formula  symmetry  functional  remark  mixing energy relative to CaRuB and CaRuC in the P4/nmm structure [meV atom⁻¹]
B1 C1 Ca2 Ru2  No. 99  SCAN  doubtful: it includes the strain energy of another functional's geometry  -0.021